DFT results

At the r2SCAN level, Rh6PtZn [C2/m] shows an ω_p of 3.55 eV, a root-mean-square Fermi velocity of 2.50 ×10⁵ m/s, a ρ_0 × λ of 10.9 ×10⁻¹⁶ Ω m², a minimum plasma energy ħω_p of 3.15 eV, a maximum plasma frequency of 3.77 eV and a best-axis ρλ of 9.58 ×10⁻¹⁶ Ω m².
According to r2SCAN, V2Pt9Zn [P4/mmm] has an ω_p of 3.79 eV, a root-mean-square Fermi velocity of 3.34 ×10⁵ m/s, a ρ_0 × λ of 12.7 ×10⁻¹⁶ Ω m², a minimum plasma energy ħω_p of 2.60 eV, a maximum plasma frequency of 4.27 eV and a best-axis ρλ of 10.3 ×10⁻¹⁶ Ω m².
According to r2SCAN, NiRh2Ir2 [Immm] has an ω_p of 6.46 eV, a root-mean-square Fermi velocity of 4.32 ×10⁵ m/s, a ρ_0 × λ of 5.62 ×10⁻¹⁶ Ω m², a minimum plasma energy ħω_p of 5.31 eV, a maximum plasma frequency of 7.48 eV and a best-axis ρλ of 4.45 ×10⁻¹⁶ Ω m².
According to r2SCAN, tetragonal Au1 Pt9 Sn2 [No. 123] has an ω_p of 4.06 eV, a root-mean-square Fermi velocity of 3.53 ×10⁵ m/s, a ρ_0 × λ of 11.8 ×10⁻¹⁶ Ω m², a minimum plasma energy ħω_p of 3.34 eV, a maximum plasma frequency of 4.37 eV and a best-axis ρλ of 10.5 ×10⁻¹⁶ Ω m².
According to r2SCAN+rVV10, La8P3SeS4 [R-3m] has an ω_p of 3.96 eV, a root-mean-square Fermi velocity of 6.22 ×10⁵ m/s, a ρ_0 × λ of 20.5 ×10⁻¹⁶ Ω m², a minimum plasma energy ħω_p of 3.88 eV, a maximum plasma frequency of 4.13 eV and a best-axis ρλ of 19.3 ×10⁻¹⁶ Ω m².
At the r2SCAN level, orthorhombic B4 V1 Y1 [No. 55] shows an ω_p of 1.82 eV, a root-mean-square Fermi velocity of 2.76 ×10⁵ m/s, a ρ_0 × λ of 44.1 ×10⁻¹⁶ Ω m², a minimum plasma energy ħω_p of 1.41 eV, a maximum plasma frequency of 2.24 eV and a best-axis ρλ of 32.8 ×10⁻¹⁶ Ω m².
According to r2SCAN, MgHfPt2 [Fm-3m] has an ω_p of 7.12 eV, a root-mean-square Fermi velocity of 8.62 ×10⁵ m/s and a ρ_0 × λ of 8.50 ×10⁻¹⁶ Ω m².
At the r2SCAN level, TaRhAu2 [I-4m2] shows an ω_p of 3.52 eV, a root-mean-square Fermi velocity of 3.84 ×10⁵ m/s, a ρ_0 × λ of 16.9 ×10⁻¹⁶ Ω m², a minimum plasma energy ħω_p of 2.47 eV, a maximum plasma frequency of 3.94 eV and a best-axis ρλ of 13.2 ×10⁻¹⁶ Ω m².
At the r2SCAN level, trigonal C1 N1 S2 Sc4 [No. 164] shows an ω_p of 3.13 eV, a root-mean-square Fermi velocity of 4.46 ×10⁵ m/s, a ρ_0 × λ of 23.3 ×10⁻¹⁶ Ω m², a minimum plasma energy ħω_p of 0.94 eV, a maximum plasma frequency of 3.77 eV and a best-axis ρλ of 16.3 ×10⁻¹⁶ Ω m².
According to r2SCAN, monoclinic Ag1 Ca3 Cu1 [No. 11] has an ω_p of 3.51 eV, a root-mean-square Fermi velocity of 4.63 ×10⁵ m/s, a ρ_0 × λ of 19.7 ×10⁻¹⁶ Ω m², a minimum plasma energy ħω_p of 3.18 eV, a maximum plasma frequency of 3.94 eV and a best-axis ρλ of 16.3 ×10⁻¹⁶ Ω m².
At the r2SCAN+rVV10 level, Zr4SnSe8 [R-3m] shows an ω_p of 2.65 eV, a root-mean-square Fermi velocity of 4.27 ×10⁵ m/s, a ρ_0 × λ of 30.7 ×10⁻¹⁶ Ω m², a minimum plasma energy ħω_p of 0.50 eV, a maximum plasma frequency of 3.23 eV and a best-axis ρλ of 20.7 ×10⁻¹⁶ Ω m².
At the r2SCAN level, tetragonal Ag1 Ca2 Sn5 [No. 121] shows an ω_p of 4.53 eV, a root-mean-square Fermi velocity of 7.06 ×10⁵ m/s, a ρ_0 × λ of 18.8 ×10⁻¹⁶ Ω m², a minimum plasma energy ħω_p of 3.43 eV, a maximum plasma frequency of 4.99 eV and a best-axis ρλ of 16.5 ×10⁻¹⁶ Ω m².
According to r2SCAN, monoclinic Au1 Ba8 Zn2 [No. 12] has an ω_p of 1.78 eV, a root-mean-square Fermi velocity of 2.28 ×10⁵ m/s, a ρ_0 × λ of 38.0 ×10⁻¹⁶ Ω m², a minimum plasma energy ħω_p of 1.45 eV, a maximum plasma frequency of 2.06 eV and a best-axis ρλ of 29.4 ×10⁻¹⁶ Ω m².
At the r2SCAN level, monoclinic C5 Nb5 Ti1 [No. 12] shows an ω_p of 3.57 eV, a root-mean-square Fermi velocity of 4.21 ×10⁵ m/s, a ρ_0 × λ of 17.6 ×10⁻¹⁶ Ω m², a minimum plasma energy ħω_p of 3.06 eV, a maximum plasma frequency of 3.91 eV and a best-axis ρλ of 15.2 ×10⁻¹⁶ Ω m².
At the r2SCAN+rVV10 level, tetragonal La4 Sb5 Y1 [No. 87] shows an ω_p of 1.19 eV, a root-mean-square Fermi velocity of 4.63 ×10⁵ m/s, a ρ_0 × λ of 165 ×10⁻¹⁶ Ω m², a minimum plasma energy ħω_p of 1.18 eV, a maximum plasma frequency of 1.20 eV and a best-axis ρλ of 164 ×10⁻¹⁶ Ω m².
At the r2SCAN level, monoclinic As4 Ni3 Pd1 Ti1 Zr2 [No. 6] shows an ω_p of 1.06 eV, a root-mean-square Fermi velocity of 1.93 ×10⁵ m/s, a ρ_0 × λ of 92.4 ×10⁻¹⁶ Ω m², a minimum plasma energy ħω_p of 0.85 eV, a maximum plasma frequency of 1.22 eV and a best-axis ρλ of 74.9 ×10⁻¹⁶ Ω m².
At the r2SCAN+rVV10 level, La4SnPSe2 [P2/m] shows an ω_p of 3.06 eV, a root-mean-square Fermi velocity of 5.91 ×10⁵ m/s, a ρ_0 × λ of 31.1 ×10⁻¹⁶ Ω m², a minimum plasma energy ħω_p of 3.02 eV, a maximum plasma frequency of 3.13 eV and a best-axis ρλ of 30.7 ×10⁻¹⁶ Ω m².
According to r2SCAN, YbMnGe [Pnma] has an ω_p of 1.04 eV, a root-mean-square Fermi velocity of 1.26 ×10⁵ m/s, a ρ_0 × λ of 63.0 ×10⁻¹⁶ Ω m², a minimum plasma energy ħω_p of 0.84 eV, a maximum plasma frequency of 1.15 eV and a best-axis ρλ of 48.3 ×10⁻¹⁶ Ω m².
At the r2SCAN level, epsilon-TaN [No. 189] shows an ω_p of 3.24 eV, a root-mean-square Fermi velocity of 7.46 ×10⁵ m/s, a ρ_0 × λ of 36.3 ×10⁻¹⁶ Ω m², a minimum plasma energy ħω_p of 3.20 eV, a maximum plasma frequency of 3.26 eV and a best-axis ρλ of 34.8 ×10⁻¹⁶ Ω m².
At the r2SCAN level, tetragonal Au8 Ir1 [No. 139] shows an ω_p of 5.63 eV, a root-mean-square Fermi velocity of 6.31 ×10⁵ m/s, a ρ_0 × λ of 10.6 ×10⁻¹⁶ Ω m², a minimum plasma energy ħω_p of 5.63 eV, a maximum plasma frequency of 5.64 eV and a best-axis ρλ of 10.1 ×10⁻¹⁶ Ω m².
At the r2SCAN level, tetragonal Pt1 Rh4 Sn1 Zn2 [No. 123] shows an ω_p of 2.50 eV, a root-mean-square Fermi velocity of 2.96 ×10⁵ m/s, a ρ_0 × λ of 26.4 ×10⁻¹⁶ Ω m², a minimum plasma energy ħω_p of 2.49 eV, a maximum plasma frequency of 2.54 eV and a best-axis ρλ of 23.2 ×10⁻¹⁶ Ω m².
According to r2SCAN, triclinic Hf8 Ni21 [No. 2] has an ω_p of 1.79 eV, a root-mean-square Fermi velocity of 1.57 ×10⁵ m/s, a ρ_0 × λ of 26.4 ×10⁻¹⁶ Ω m², a minimum plasma energy ħω_p of 1.67 eV, a maximum plasma frequency of 1.92 eV and a best-axis ρλ of 22.9 ×10⁻¹⁶ Ω m².
According to r2SCAN, SrIr4Si3 [P4/mmm] has an ω_p of 4.92 eV, a root-mean-square Fermi velocity of 6.68 ×10⁵ m/s, a ρ_0 × λ of 14.3 ×10⁻¹⁶ Ω m², a minimum plasma energy ħω_p of 4.61 eV, a maximum plasma frequency of 5.08 eV and a best-axis ρλ of 14.3 ×10⁻¹⁶ Ω m².
According to r2SCAN, CrCo2Rh [I-4m2] has an ω_p of 4.92 eV, a root-mean-square Fermi velocity of 4.00 ×10⁵ m/s, a ρ_0 × λ of 8.80 ×10⁻¹⁶ Ω m², a minimum plasma energy ħω_p of 4.58 eV, a maximum plasma frequency of 5.55 eV and a best-axis ρλ of 7.22 ×10⁻¹⁶ Ω m².